Relaxed structures from a DFT study of a Si dangling bond (backed by two Si and one O) near the interface of Al2O3 on Si(001)

They can include metastable forms and reference structures, such as a clean host or a free molecule. Learned potentials proposed many of the starting structures, and made any amorphous part.

A reaction's end (Al54H4O93Si104, charge +1, net moment 1 μB), relaxed in r2SCAN:
255
Lattice="10.8885 0 0 0 10.8885 0 0.0498 0.3116 31.9149" pbc="T T T"
O 1.455 4.236 0.033
O 4.032 7.084 0.11
Si 8.369 2.572 0.546
Si 0.24 5.288 0.523
Si 5.106 5.913 0.53
Si 6.003 10.424 0.488
Si 7.734 8.755 0.637
Si 10.696 0.431 0.679
Si 2.564 3.18 0.697
Si 3.041 8.247 0.716
Si 6.863 1.331 1.838
Si 1.381 6.955 1.808
Si 6.803 6.967 1.84
Si 9.564 4.16 1.872
Si 9.491 9.689 1.881
Si 1.429 1.542 1.958
Si 4.104 4.335 1.983
Si 4.311 9.674 1.999
Si 2.839 0.149 3.234
Si 5.513 2.832 3.152
Si 8.203 5.583 3.162
Si 0.03 8.307 3.173
Si 8.203 0.13 3.346
Si 0.004 2.85 3.321
Si 2.706 5.653 3.312
Si 5.54 8.262 3.372
Si 6.853 4.211 4.545
Si 4.152 1.532 4.601
Si 1.38 4.242 4.644
Si 9.554 6.951 4.564
Si 1.413 9.668 4.553
Si 9.561 1.495 4.681
Si 4.104 6.953 4.674
Si 6.878 9.637 4.707
Si 0.065 0.121 5.966
Si 5.486 0.152 5.991
Si 2.766 2.87 5.969
Si 8.189 2.884 5.981
Si 0.017 5.607 5.974
Si 5.488 5.554 5.953
Si 2.745 8.33 5.981
Si 8.242 8.278 6.016
Si 1.407 1.495 7.335
Si 4.128 4.219 7.33
Si 9.555 4.239 7.342
Si 6.844 6.917 7.34
Si 1.395 6.959 7.343
Si 4.108 9.676 7.345
Si 9.602 9.663 7.346
Si 6.846 1.513 7.357
Si 2.749 0.133 8.709
Si 8.228 0.139 8.697
Si 0.026 2.856 8.692
Si 5.473 2.873 8.703
Si 2.77 5.583 8.687
Si 8.205 5.582 8.717
Si 0.055 8.321 8.713
Si 5.479 8.299 8.69
Si 4.114 1.496 10.04
Si 1.392 4.225 10.041
Si 6.855 9.663 10.049
Si 9.564 1.5 10.094
Si 6.845 4.219 10.071
Si 4.13 6.932 10.069
Si 9.567 6.977 10.051
Si 1.391 9.672 10.1
Si 5.506 0.166 11.386
Si 2.733 2.829 11.386
Si 8.169 2.848 11.449
Si 0.035 5.613 11.384
Si 5.528 5.599 11.442
Si 2.759 8.286 11.425
Si 8.211 8.313 11.436
Si 0.024 0.133 11.483
Si 4.163 4.146 12.687
Si 9.529 4.285 12.72
Si 4.171 9.662 12.703
Si 1.399 1.505 12.826
Si 1.384 6.936 12.794
Si 6.915 6.941 12.848
Si 6.819 1.476 12.85
Si 9.512 9.674 12.858
Si 2.801 5.471 13.994
Si 10.841 2.949 14.064
Si 5.577 8.421 14.107
Si 2.854 10.978 14.097
Si 5.428 2.847 14.19
Si 10.856 8.256 14.181
Si 8.139 0.141 14.283
Si 8.244 5.551 14.252
Si 4.285 6.822 15.175
Si 1.428 4.203 15.395
Si 1.3 9.778 15.375
Si 9.438 1.706 15.505
Si 4.076 1.469 15.591
Si 6.774 4.193 15.582
H 3.164 7.814 15.609
Si 9.562 6.936 15.69
Si 6.763 9.692 15.751
Si 0.37 0.696 16.447
Si 2.14 2.298 16.604
Si 0.462 5.807 16.773
Si 5.686 5.888 16.773
Si 2.34 8.397 16.891
Si 7.984 8.118 17.048
Si 5.577 0.44 17.128
Si 7.93 2.736 17.064
O 1.487 7.058 17.229
O 6.876 6.899 17.311
O 6.951 1.388 17.538
O 3.601 8.681 17.808
H 0.071 0.326 17.856
O 0.399 5.02 18.198
O 2.205 2.34 18.263
O 8.551 8.76 18.405
O 8.337 3.349 18.475
O 5.175 0.363 18.759
O 1.507 9.985 19.181
Al 1.61 0.83 19.284
Al 1.023 3.621 19.267
Al 7.018 0.88 19.442
Al 3.789 8.223 19.482
O 8.78 0.609 19.617
O 2.459 4.669 19.593
O 5.497 7.64 19.562
O 0.337 2.027 19.68
O 5.34 4.778 19.681
Al 1.16 6.044 19.763
O 7.937 5.604 19.866
Al 8.664 9.634 19.949
Al 6.273 6.152 20.018
O 2.272 7.466 19.988
O 10.71 7.218 20.094
Al 7.707 3.766 20.155
O 6.594 2.329 20.295
O 6.92 10.15 20.323
Al 0.879 8.781 20.354
Al 4.424 11.065 20.448
O 2.861 0.991 20.536
Al 3.895 4.438 20.533
Al 9.839 1.577 20.65
O 0.225 4.693 20.559
Al 9.151 6.612 20.721
O 4.301 9.364 20.727
O 10.209 9.651 20.791
Al 6.065 8.684 20.993
O 8.118 8.105 21.096
O 9.098 3.114 21.18
O 4.139 3.027 21.567
O 6.109 6.643 21.757
O 5.257 0.73 21.909
Al 2.788 1.938 22.042
Al 5.858 2.508 22.049
O 6.938 4.074 22.026
O 3.434 5.501 21.977
O 10.641 0.929 22.056
O 1.411 9.226 22.097
Al 10.486 4.417 22.17
O 9.107 5.67 22.246
O 1.517 3.169 22.322
Al 10.662 10.033 22.523
Al 4.67 6.47 22.746
O 6.251 9.138 22.749
O 7.384 1.677 22.886
Al 8.233 8.448 22.903
Al 6.697 10.935 22.907
Al 8.345 3.121 22.977
Al 2.203 4.664 22.967
O 0.751 5.625 23.044
Al 7.246 5.573 23.102
O 10.027 8.305 23.17
O 8.39 10.227 23.235
O 2.178 0.946 23.343
O 4.003 7.961 23.267
Al 2.457 8.782 23.407
O 10.088 3.16 23.47
Al 0.422 1.78 23.556
O 5.303 2.733 23.938
O 5.51 5.563 23.966
Al 0.042 6.997 23.956
O 7.673 7.145 23.956
O 7.959 4.34 24.305
Al 5.007 9.188 24.277
O 10.768 10.826 24.251
O 3.012 4.116 24.404
O 5.776 10.838 24.499
O 1.487 7.863 24.575
Al 4.77 4.203 24.7
O 3.245 9.804 24.674
Al 9.148 10.494 24.84
Al 2.194 0.456 25.096
Al 5.108 1.433 25.081
O 1.06 2.054 25.323
O 10.267 6.151 25.349
Al 8.884 5.054 25.592
O 5.722 8.287 25.642
O 3.482 1.594 25.705
Al 7.412 7.676 25.652
O 8.561 9.052 25.684
Al 2.333 3.176 25.859
O 8.578 0.621 26.18
Al 2.004 8.426 26.218
O 7.731 6.088 26.439
O 1.476 10.216 26.431
O 5.906 2.037 26.55
O 4.498 4.344 26.474
O 1.863 4.926 26.514
O 9.886 4.217 26.808
O 3.48 7.439 26.756
Al 0.294 5.731 26.912
Al 3.396 5.703 27.062
Al 7.374 1.376 27.176
O 0.805 7.509 27.182
Al 5.197 8.107 27.414
Al 8.243 9.752 27.358
O 2.741 2.904 27.742
Al 4.739 2.863 27.669
O 7.272 8.281 27.664
Al 0.433 10.858 27.735
O 9.957 9.718 27.94
Al 9.693 2.973 27.997
O 7.981 2.646 28.182
Al 7.628 6.579 28.168
O 7.064 10.885 28.204
O 10.634 1.513 28.334
O 5.669 6.542 28.26
O 4.696 9.424 28.373
O 9.451 6.875 28.524
Al 10.649 8.127 28.483
O 0.535 5.213 28.676
O 4.445 1.351 28.757
O 3.327 5.282 28.845
Al 2.717 1.538 28.947
O 5.611 3.776 28.948
Al 1.924 4.188 28.91
O 1.815 10.935 28.931
Al 5.466 10.752 29.113
O 7.972 5.218 29.294
Al 5.014 5.4 29.414
Al 7.292 3.632 29.53
Al 9.826 5.401 29.617
O 9.924 3.508 29.686
O 1.662 2.679 29.908
O 0.576 8.577 29.882
Al 10.862 2.064 30.182
Al 1.413 9.937 30.374
O 5.71 10.916 30.834
O 0.399 0.42 31.032
O 5.532 5.55 31.034
O 7.54 3.154 31.153
O 10.305 6.012 31.164
H 8.205 8.686 31.169
H 3.437 2.866 31.54
O 2.63 9.612 31.503
O 9.788 1.977 31.885

A reaction's end (Al54H4O93Si104, charge +1, net moment 1 μB), relaxed in r2SCAN:
255
Lattice="10.8885 0 0 0 10.8885 0 0.0498 0.3116 31.9149" pbc="T T T"
O 1.462 4.252 0.011
O 4.035 7.093 0.099
Si 8.366 2.575 0.544
Si 0.242 5.295 0.514
Si 5.105 5.92 0.525
Si 6 10.434 0.488
Si 7.732 8.767 0.629
Si 10.691 0.431 0.681
Si 2.566 3.193 0.683
Si 3.043 8.256 0.701
Si 6.861 1.339 1.838
Si 1.382 6.965 1.795
Si 6.803 6.976 1.829
Si 1.43 1.554 1.945
Si 9.567 4.165 1.862
Si 9.486 9.694 1.881
Si 4.101 4.345 1.977
Si 4.308 9.681 1.991
Si 5.511 2.843 3.143
Si 8.207 5.594 3.147
Si 2.84 0.161 3.222
Si 0.032 8.315 3.163
Si 8.201 0.139 3.343
Si 0.007 2.859 3.312
Si 2.705 5.666 3.302
Si 5.54 8.271 3.363
Si 6.855 4.224 4.529
Si 1.414 9.68 4.537
Si 4.152 1.543 4.59
Si 1.38 4.253 4.634
Si 9.556 6.961 4.552
Si 9.563 1.506 4.673
Si 4.103 6.964 4.665
Si 6.876 9.646 4.7
Si 5.492 5.566 5.937
Si 0.07 0.131 5.953
Si 5.486 0.165 5.981
Si 2.768 2.882 5.957
Si 8.189 2.899 5.965
Si 0.018 5.619 5.962
Si 2.745 8.345 5.969
Si 8.245 8.288 6.004
Si 1.41 1.505 7.321
Si 6.847 1.53 7.341
Si 4.133 4.233 7.314
Si 9.553 4.253 7.326
Si 6.845 6.928 7.325
Si 1.394 6.976 7.329
Si 4.107 9.691 7.334
Si 9.607 9.675 7.331
Si 2.751 0.147 8.702
Si 8.236 0.159 8.674
Si 0.027 2.87 8.668
Si 5.474 2.887 8.691
Si 2.779 5.603 8.665
Si 8.207 5.596 8.704
Si 0.055 8.334 8.704
Si 5.481 8.313 8.671
Si 4.116 1.512 10.034
Si 1.399 4.24 10.003
Si 9.565 6.989 10.042
Si 6.862 9.683 10.015
Si 9.573 1.514 10.075
Si 6.845 4.235 10.056
Si 4.131 6.953 10.056
Si 1.394 9.683 10.092
Si 5.517 0.172 11.363
Si 2.724 2.854 11.364
Si 8.175 2.863 11.425
Si 0.057 5.625 11.352
Si 5.53 5.618 11.425
Si 2.764 8.304 11.421
Si 8.205 8.344 11.412
Si 0.028 0.152 11.471
Si 4.134 4.189 12.663
Si 9.551 4.296 12.678
Si 4.181 9.688 12.694
Si 1.404 1.528 12.814
Si 6.831 1.485 12.823
Si 1.388 6.94 12.78
Si 6.883 7.002 12.823
Si 9.515 9.69 12.839
Si 2.822 5.517 14.017
Si 5.39 2.832 14.121
Si 10.852 2.973 14.052
Si 10.884 8.294 14.15
Si 5.512 8.406 14.139
Si 2.869 11.013 14.081
Si 8.318 5.651 14.155
Si 8.117 11.016 14.273
Si 6.656 4.423 15.271
Si 4.112 6.965 15.319
Si 1.446 4.199 15.376
Si 1.445 9.677 15.364
Si 9.547 1.593 15.467
Si 4.106 1.485 15.619
Si 9.605 6.976 15.673
Si 6.748 9.677 15.743
H 7.369 3.461 16.333
Si 0.487 0.588 16.431
Si 2.151 2.301 16.611
Si 0.506 5.821 16.744
Si 5.68 5.938 16.706
Si 2.643 8.158 16.651
Si 7.996 8.122 17.033
Si 5.594 0.41 17.162
Si 8.214 2.435 17.245
O 1.541 7.038 17.193
O 6.893 6.895 17.293
O 7.021 1.306 17.601
H 0.096 0.32 17.843
O 3.587 8.745 17.811
O 0.382 5.039 18.168
O 2.155 2.382 18.268
O 8.545 8.775 18.389
O 8.488 3.269 18.548
O 5.183 0.373 18.796
Al 1.598 0.886 19.31
Al 0.938 3.666 19.284
O 1.493 10.064 19.269
Al 6.991 0.832 19.528
Al 3.76 8.249 19.46
O 8.765 0.592 19.648
O 5.474 7.635 19.567
O 0.304 2.054 19.714
O 2.377 4.689 19.655
O 5.267 4.802 19.67
Al 1.125 6.094 19.731
O 7.921 5.553 19.867
Al 6.255 6.135 20.011
O 2.253 7.493 19.993
Al 8.664 9.578 19.966
O 10.689 7.272 20.064
Al 7.754 3.74 20.215
O 6.608 2.34 20.299
Al 0.874 8.815 20.36
O 6.931 10.102 20.358
O 0.063 4.79 20.509
Al 4.369 11.076 20.479
O 2.844 1.057 20.567
Al 3.847 4.461 20.552
Al 9.837 1.533 20.693
Al 9.195 6.523 20.717
O 4.279 9.37 20.733
O 10.192 9.663 20.825
Al 6.028 8.662 21.001
O 8.147 8.047 21.09
O 9.123 3.079 21.244
O 4.123 3.057 21.602
O 6.112 6.639 21.755
O 5.284 0.731 21.889
Al 2.699 2.037 22.043
O 6.946 4.06 22.037
O 3.436 5.544 21.991
O 10.63 0.915 22.112
Al 5.849 2.514 22.062
O 1.399 9.236 22.128
O 1.476 3.328 22.177
Al 10.543 4.366 22.179
O 9.102 5.627 22.275
Al 10.643 10.013 22.548
Al 4.688 6.476 22.76
O 6.232 9.128 22.751
O 7.392 1.667 22.902
Al 8.238 8.413 22.882
Al 6.7 10.925 22.899
Al 8.361 3.109 23.013
Al 2.204 4.725 22.969
O 0.743 5.659 23.049
Al 7.264 5.556 23.104
O 10.023 8.303 23.202
O 8.379 10.196 23.235
O 4.001 7.949 23.302
O 2.108 1.081 23.382
Al 2.458 8.777 23.417
O 10.111 3.136 23.534
Al 0.325 1.688 23.688
O 5.307 2.728 23.942
O 5.509 5.546 23.972
Al 0.04 7.003 23.983
O 7.663 7.135 23.958
O 7.957 4.324 24.327
Al 5.009 9.198 24.27
O 10.722 10.814 24.299
O 2.981 4.079 24.386
O 5.796 10.838 24.504
O 1.491 7.874 24.603
O 3.262 9.876 24.594
Al 4.744 4.192 24.692
Al 9.096 10.465 24.853
Al 2.228 0.468 25.114
Al 5.123 1.432 25.085
O 1.036 2.008 25.433
O 10.26 6.151 25.367
Al 8.877 5.054 25.604
Al 7.387 7.663 25.648
O 3.497 1.609 25.719
O 5.706 8.292 25.65
O 8.534 9.032 25.708
Al 2.316 3.174 25.88
O 8.556 0.609 26.187
Al 1.977 8.399 26.259
O 7.718 6.087 26.446
O 1.502 10.195 26.43
O 4.47 4.333 26.467
O 1.853 4.93 26.504
O 5.905 2.036 26.559
O 9.876 4.216 26.822
O 3.465 7.435 26.77
Al 0.284 5.717 26.927
Al 3.384 5.696 27.073
Al 7.365 1.367 27.191
O 0.785 7.494 27.211
Al 5.188 8.105 27.426
Al 8.226 9.738 27.378
Al 4.721 2.853 27.666
O 7.247 8.276 27.694
Al 0.429 10.862 27.713
O 2.725 2.908 27.761
O 9.954 9.715 27.934
Al 9.685 2.967 28.005
O 7.974 2.639 28.191
Al 7.612 6.573 28.176
O 7.053 10.878 28.218
O 10.618 1.503 28.342
O 5.648 6.527 28.253
O 4.678 9.419 28.384
O 9.433 6.871 28.536
Al 10.629 8.124 28.503
O 0.528 5.201 28.686
O 4.429 1.342 28.755
O 5.595 3.767 28.946
Al 1.914 4.181 28.948
O 3.312 5.278 28.856
O 1.798 10.929 28.924
Al 2.702 1.532 28.954
Al 5.451 10.747 29.12
O 7.957 5.209 29.296
Al 5.002 5.391 29.417
Al 7.274 3.624 29.532
Al 9.811 5.393 29.621
O 9.916 3.503 29.693
O 1.65 2.663 29.926
O 0.555 8.571 29.903
Al 10.845 2.051 30.185
Al 1.4 9.934 30.371
O 5.7 10.927 30.836
O 0.388 0.412 31.034
O 5.529 5.548 31.032
O 7.53 3.151 31.154
O 10.294 6.015 31.162
H 8.205 8.703 31.16
H 3.447 2.886 31.528
O 2.634 9.619 31.485
O 9.78 1.974 31.884

A reaction's end (Al54H4O93Si104, charge +1, net moment 1 μB), relaxed in r2SCAN:
255
Lattice="10.8885 0 0 0 10.8885 0 0.0498 0.3116 31.9149" pbc="T T T"
O 1.454 4.239 0.023
O 4.029 7.084 0.103
Si 8.362 2.571 0.543
Si 0.237 5.287 0.52
Si 5.102 5.913 0.525
Si 5.997 10.423 0.488
Si 7.728 8.754 0.63
Si 10.688 0.428 0.675
Si 2.56 3.179 0.687
Si 3.037 8.248 0.705
Si 6.859 1.329 1.836
Si 1.379 6.954 1.799
Si 6.799 6.965 1.833
Si 1.424 1.541 1.949
Si 9.562 4.155 1.866
Si 9.485 9.684 1.874
Si 4.099 4.332 1.975
Si 4.306 9.67 1.994
Si 5.506 2.828 3.143
Si 2.834 0.146 3.224
Si 8.2 5.58 3.153
Si 0.026 8.303 3.163
Si 8.199 0.125 3.339
Si 10.889 2.845 3.314
Si 2.702 5.65 3.303
Si 5.535 8.258 3.366
Si 6.848 4.206 4.532
Si 1.409 9.663 4.54
Si 4.148 1.527 4.591
Si 1.377 4.237 4.634
Si 9.552 6.947 4.554
Si 9.559 1.489 4.674
Si 4.1 6.947 4.667
Si 6.875 9.632 4.699
Si 5.487 5.547 5.941
Si 0.063 0.112 5.955
Si 5.481 0.145 5.981
Si 2.763 2.864 5.958
Si 8.181 2.878 5.966
Si 0.014 5.602 5.963
Si 2.739 8.325 5.97
Si 8.241 8.273 6.006
Si 1.406 1.485 7.322
Si 6.842 1.506 7.344
Si 4.127 4.212 7.317
Si 9.546 4.234 7.322
Si 6.843 6.909 7.327
Si 1.391 6.955 7.333
Si 4.104 9.667 7.334
Si 9.603 9.655 7.338
Si 2.746 0.121 8.699
Si 8.227 0.133 8.683
Si 0.014 2.848 8.662
Si 5.469 2.865 8.691
Si 2.773 5.58 8.67
Si 8.207 5.579 8.706
Si 0.05 8.31 8.71
Si 5.476 8.287 8.675
Si 4.112 1.486 10.027
Si 1.377 4.221 9.998
Si 6.861 9.645 10.027
Si 9.566 1.494 10.077
Si 6.841 4.216 10.051
Si 4.131 6.923 10.063
Si 9.564 6.966 10.055
Si 1.393 9.657 10.092
Si 2.692 2.814 11.339
Si 5.504 0.137 11.36
Si 8.178 2.863 11.424
Si 0.052 5.602 11.371
Si 5.537 5.589 11.436
Si 2.764 8.275 11.422
Si 8.198 8.301 11.437
Si 0.018 0.122 11.465
Si 4.092 4.164 12.628
Si 9.548 4.277 12.709
Si 4.182 9.648 12.701
Si 6.864 1.44 12.801
Si 1.387 1.498 12.805
Si 1.4 6.913 12.793
Si 9.515 9.664 12.844
Si 6.884 6.956 12.867
Si 5.226 2.624 13.988
Si 2.83 5.486 14.039
Si 10.838 2.922 14.059
Si 2.834 10.962 14.06
Si 8.322 5.618 14.215
Si 10.895 8.276 14.152
Si 5.519 8.383 14.157
Si 8.145 11.011 14.28
H 5.879 3.851 14.823
Si 4.162 6.907 15.339
Si 1.424 4.175 15.371
Si 1.436 9.651 15.39
Si 9.511 1.613 15.513
Si 4.043 1.416 15.624
Si 9.621 6.982 15.687
Si 6.759 9.69 15.735
Si 7.049 4.362 15.762
Si 0.444 0.564 16.451
Si 2.109 2.279 16.608
Si 2.674 8.12 16.647
Si 0.511 5.809 16.751
Si 5.724 5.957 16.818
Si 8.027 8.172 17.04
Si 5.596 0.424 17.143
Si 8.041 2.645 17.099
O 1.566 7.01 17.194
O 6.897 6.995 17.351
O 6.97 1.381 17.539
O 3.607 8.724 17.805
H 0.084 0.287 17.867
O 0.386 5.03 18.172
O 2.174 2.373 18.259
O 8.601 8.834 18.377
O 8.406 3.317 18.493
O 5.182 0.392 18.77
Al 1.613 0.888 19.316
Al 0.968 3.671 19.286
O 1.521 10.065 19.272
Al 7.017 0.882 19.471
Al 3.757 8.274 19.471
O 8.78 0.623 19.637
O 2.409 4.699 19.636
O 5.464 7.643 19.604
O 0.325 2.065 19.709
O 5.304 4.804 19.694
Al 1.14 6.1 19.738
O 7.931 5.59 19.865
Al 6.265 6.155 20.042
O 2.258 7.504 20.003
Al 8.675 9.63 19.957
O 10.696 7.276 20.065
Al 7.743 3.765 20.174
O 6.605 2.353 20.293
O 6.931 10.144 20.316
Al 0.88 8.824 20.361
Al 4.398 0.224 20.465
O 0.115 4.786 20.518
O 2.864 1.078 20.561
Al 3.867 4.474 20.554
Al 9.843 1.57 20.679
Al 9.185 6.571 20.717
O 4.287 9.41 20.723
O 10.202 9.679 20.819
Al 6.037 8.716 20.984
O 8.138 8.089 21.082
O 9.118 3.112 21.213
O 4.136 3.073 21.606
O 6.137 6.634 21.783
O 5.287 0.753 21.898
Al 2.724 2.042 22.047
O 6.951 4.078 22.034
O 3.444 5.557 21.992
O 10.629 0.938 22.099
Al 5.862 2.533 22.058
O 1.403 9.25 22.127
O 1.493 3.321 22.204
Al 10.542 4.4 22.176
O 9.114 5.661 22.266
Al 10.65 10.037 22.542
O 6.24 9.154 22.739
Al 4.696 6.491 22.765
O 7.401 1.69 22.898
Al 8.234 8.44 22.881
Al 6.705 10.952 22.904
Al 8.362 3.138 22.991
Al 2.212 4.734 22.97
O 0.753 5.674 23.05
Al 7.261 5.58 23.1
O 10.023 8.323 23.195
O 8.382 10.22 23.238
O 4.009 7.971 23.291
O 2.12 1.075 23.373
Al 2.463 8.792 23.415
O 10.11 3.162 23.511
Al 0.342 1.723 23.66
O 5.314 2.745 23.946
O 5.511 5.569 23.988
Al 0.04 7.021 23.975
O 7.67 7.158 23.958
O 7.964 4.349 24.317
Al 5.013 9.216 24.268
O 10.733 10.838 24.288
O 2.991 4.102 24.393
O 5.799 10.854 24.505
O 1.493 7.888 24.598
O 3.263 9.881 24.605
Al 4.754 4.208 24.698
Al 9.11 10.484 24.852
Al 2.221 0.48 25.106
Al 5.122 1.446 25.084
O 1.04 2.034 25.41
O 10.266 6.166 25.364
Al 8.882 5.071 25.598
Al 7.396 7.681 25.647
O 5.713 8.31 25.647
O 3.495 1.619 25.714
O 8.546 9.05 25.708
Al 2.322 3.186 25.874
O 8.565 0.622 26.191
Al 1.982 8.415 26.252
O 7.725 6.103 26.444
O 1.498 10.211 26.428
O 4.477 4.344 26.473
O 1.857 4.938 26.513
O 5.905 2.043 26.561
O 9.879 4.231 26.818
O 3.47 7.447 26.765
Al 0.287 5.731 26.923
Al 3.391 5.709 27.071
Al 7.368 1.379 27.189
O 0.791 7.508 27.209
Al 5.193 8.118 27.42
Al 8.233 9.752 27.377
Al 4.725 2.863 27.667
O 7.252 8.289 27.691
Al 0.431 10.871 27.715
O 2.731 2.913 27.756
O 9.958 9.726 27.941
Al 9.688 2.98 27.999
O 7.977 2.651 28.188
Al 7.617 6.586 28.174
O 7.057 10.89 28.219
O 10.625 1.517 28.337
O 5.653 6.54 28.254
O 4.681 9.429 28.38
O 9.436 6.883 28.539
Al 10.634 8.134 28.502
O 0.528 5.213 28.685
O 4.433 1.353 28.76
O 5.6 3.777 28.947
Al 1.916 4.191 28.93
O 3.316 5.288 28.854
O 1.803 10.937 28.926
Al 2.705 1.541 28.951
Al 5.454 10.756 29.118
O 7.96 5.22 29.296
Al 5.006 5.4 29.413
Al 7.28 3.635 29.53
Al 9.814 5.402 29.621
O 9.916 3.511 29.691
O 1.652 2.676 29.919
O 0.56 8.575 29.904
Al 10.85 2.061 30.18
Al 1.405 9.939 30.37
O 5.698 10.921 30.837
O 0.391 0.419 31.03
O 5.53 5.549 31.031
O 7.529 3.154 31.153
O 10.293 6.013 31.168
H 8.197 8.685 31.161
H 3.438 2.867 31.533
O 2.629 9.616 31.494
O 9.778 1.973 31.883
